Computed values

Rh6NiAl5 in Cmmm, substitutional tin on the aluminum site (Sn_Al) (site 1 of 3), 1/15 substitution / PBEsol / a-axis length: 4.214 Å / b-axis lattice constant: 12.64 Å / lattice constant c: 5.923 Å / ⟨d⟩ from the doped site to its 8 NNs: 2.631 Å / ΔV/V (per-atom volumes): 1.465 %
AgCuCdGeSe4 in I-4, substitutional gold on the silver site (Au_Ag), 1/4 substitution / r2SCAN / a-axis length: 5.891 Å / lattice constant c: 11.36 Å / ⟨d⟩ from the doped site to its 4 NNs: 2.601 Å / ΔV/V (per-atom volumes): -0.130 %
V6RhPt in Pm-3 / r2SCAN / a-axis length: 4.765 Å
Ga4Al4N5As3 in Cm / PBEsol / a-axis length: 11.43 Å / b-axis lattice constant: 6.864 Å / lattice constant c: 8.270 Å
CsCl-type PdAl, substitutional niobium on the palladium site (Nb_Pd), 1/16 substitution / r2SCAN / a-axis length: 3.064 Å / ⟨d⟩ from the doped site to its 8 NNs: 2.692 Å / ΔV/V (per-atom volumes): 1.194 %
Ga8P6AsSb in Amm2, substitutional nitrogen on the phosphorus site (N_P) (site 3 of 3), 8.33% N substitution / r2SCAN / a-axis length: 7.779 Å / b-axis lattice constant: 7.804 Å / lattice constant c: 10.99 Å / ⟨d⟩ from the doped site to its 4 NNs: 2.071 Å / ΔV/V (per-atom volumes): -3.134 %
CuWO3F2 in P21/m, Fe substituting for Cu, 1 in 4 / r2SCAN / a-axis length: 3.663 Å / b-axis lattice constant: 9.694 Å / lattice constant c: 5.238 Å / ⟨d⟩ from the doped site to its 4 NNs: 1.958 Å / ΔV/V (per-atom volumes): -1.006 %
TiCuAl in Amm2, substitutional silver on the copper site (Ag_Cu) (site 2 of 3), 1/12 substitution / r2SCAN / a-axis length: 8.097 Å / b-axis lattice constant: 5.069 Å / lattice constant c: 8.591 Å / ⟨d⟩ from the doped site to its 6 NNs: 2.570 Å / ΔV/V (per-atom volumes): 1.303 %